First-principles data

Co₂MnSe₄ [Fd3̄m] | r²SCAN | mass per unit volume: 6.15 g/cm3 | cohesive energy Ec: 3.74 eV atom⁻¹
CsKMnFe₄O₉ [Cmcm] | r²SCANh | computed bandgap energy: 2.26 eV